{"formula": "CSi₇", "sg": "No. 25", "case": "In-on-C substitution (InC), 1 in 4", "xc": "DFT (PBEsol)", "theoretical energy of the lowest unoccupied state relative to the highest occupied state [eV]": 0.000}
{"formula": "Sn5SiGe6", "sg": "P3m1", "case": "As substituting for Ge (site 5 of 6), 16.7% As", "xc": "DFT (PBE)", "theoretical energy of the lowest unoccupied state relative to the highest occupied state [eV]": 0.000}
{"formula": "Ge₁₁Si", "sg": "No. 156", "case": "neutral interstitial Cu atom (Cuᵢ), 36-atom cell", "xc": "DFT (PBEsol)", "theoretical energy of the lowest unoccupied state relative to the highest occupied state [eV]": 0.000}
{"formula": "CuMgP", "sg": "No. 62", "xc": "revPBE", "theoretical energy of the lowest unoccupied state relative to the highest occupied state [eV]": 0.046}
{"formula": "ordered Sn₀.₅Ge₀.₅Se", "sg": "No. 26", "case": "neutral native Ge interstitial (Geᵢ), 32-atom cell", "xc": "DFT (LDA)", "theoretical energy of the lowest unoccupied state relative to the highest occupied state [eV]": 0.000}
{"formula": "ordered PtSe₁.₇₅Te₀.₂₅", "case": "2D form", "xc": "DFT (PBEsol)", "theoretical energy of the lowest unoccupied state relative to the highest occupied state [eV]": 0.100}
{"formula": "ordered Ge₀.₅Si₀.₅O₂", "sg": "No. 20", "case": "N-on-O substitution (NO) (site 1 of 2), 1 in 16", "xc": "PBE0@PBE", "theoretical energy of the lowest unoccupied state relative to the highest occupied state [eV]": 3.764, "net spin magnetic moment per cell [Bohr magnetons]": 1, "max. atomic spin moment m_s [Bohr magnetons]": 0.295}
{"formula": "AlAs₄In₅P₂", "sg": "No. 6", "case": "Si-on-As substitution (SiAs) (site 2 of 4), 1 in 8", "xc": "DFT (PBE)", "theoretical energy of the lowest unoccupied state relative to the highest occupied state [eV]": 0.000}
{"formula": "HfSi3O8", "sg": "C2", "case": "neutral Si interstitial, 24-atom cell", "xc": "DFT (PBE)", "theoretical energy of the lowest unoccupied state relative to the highest occupied state [eV]": 2.248}
{"formula": "PbCdSeTe", "sg": "R3m", "case": "Sb substituting for Se, 1 in 7", "xc": "r2SCAN+rVV10", "theoretical energy of the lowest unoccupied state relative to the highest occupied state [eV]": 0.000}
{"formula": "ordered Ga₀.₅Al₀.₅As₀.₂₅Sb₀.₇₅", "sg": "No. 6", "case": "neutral Sb vacancy (VSb) (site 3 of 3), 32-atom cell", "xc": "PBEsol+D3(BJ)", "theoretical energy of the lowest unoccupied state relative to the highest occupied state [eV]": 0.000}
{"formula": "HfO₈Ti₂V", "sg": "No. 6", "case": "neutral Hf-on-Ti antisite (Hf_Ti) (site 2 of 2), 24-atom cell", "xc": "hybrid DFT (HSE06)", "theoretical energy of the lowest unoccupied state relative to the highest occupied state [eV]": 2.729, "net spin magnetic moment per cell [Bohr magnetons]": 2, "max. atomic spin moment m_s [Bohr magnetons]": 0.795}
{"formula": "C₆PbSi₅", "sg": "No. 156", "case": "neutral C vacancy (VC) (site 4 of 6), 36-atom cell", "xc": "DFT (PBE)", "theoretical energy of the lowest unoccupied state relative to the highest occupied state [eV]": 0.000}
{"formula": "β-N₄Sn₃", "sg": "No. 176", "case": "neutral interstitial Li atom (Liᵢ), 28-atom cell", "xc": "vdW-DF-C09", "theoretical energy of the lowest unoccupied state relative to the highest occupied state [eV]": 0.000}
{"formula": "In2SeS", "sg": "P-6m2", "case": "Si substituting for In (next to 1 In and 3 Se), under +0.8% of biaxial strain in the (0001) plane, 25% Si", "xc": "DFT (LDA)", "theoretical energy of the lowest unoccupied state relative to the highest occupied state [eV]": 0.000}
{"formula": "ordered In₀.₂₅Ga₀.₇₅S", "sg": "No. 156", "case": "Sn-on-Ga substitution (SnGa) (site 1 of 3), 1 in 12", "xc": "PBE+D3(BJ)", "theoretical energy of the lowest unoccupied state relative to the highest occupied state [eV]": 0.000}